With ωB97M-V//r2SCAN+rVV10, we obtain for the reaction Hf(CH3CN)* + 4 F* → Hf vacancy + HfF4(CH3CN)(g) at a top Hf atom (originally bonded to already come out onto the surface, 6.3 Å from its site, and has 6 F) on fluorinated monoclinic HfO2(-111) surface at a F coverage of 18.3 nm⁻² (on a reconstructed surface, cell area 1.31 nm²) (remark: not checked against measurements; the surface has many rebuilt forms, and lower ones may exist; the surface is metastable, as it has a lower form) a desorption energy of the etch product of 3.44 eV.
Calculations on the reaction AlI2* + F* → Al vacancy + AlFI2(g) at a top Al atom (originally bonded to 5 F) on amorphous AlF3 (1.39 nm² cell) with r2SCAN+rVV10 (remark: not checked against measurements; one site of one small amorphous model) yield a desorption energy of the etch product of 3.82 eV.
Calculations on the reaction AlH* + 2 F* → Al vacancy + AlHF2(g) at a top Al atom (originally bonded to 3 O and 3 F) on fluorinated α-Al2O3 (0001) surface with an F coverage of 15.3 nm⁻² (cell area 1.37 nm²) with ωB97M-V//r2SCAN+rVV10 (remark: not checked against measurements) yield a desorption energy of the etch product of 4.07 eV.
With rev-vdW-DF2//r2SCAN+rVV10, we obtain for the reaction Hf(CH3COO)3* + F* → Hf vacancy + HfF(CH3COO)3(g) at a top Hf atom (originally bonded to 6 F) on HfF4(100) (cell area 1.52 nm²) (remark: not checked against measurements) a desorption energy of the etch product of 4.23 eV.
Calculations on the reaction Zr(CH3)3* + F* → Zr vacancy + ZrF(CH3)3(g) at a top Zr atom (originally bonded to 6 F) on ZrF4 (amorphous) (cell area 1.39 nm²) with r2SCAN+rVV10 (remark: not checked against measurements; one site of one small amorphous model) yield a desorption energy of the etch product of 2.43 eV.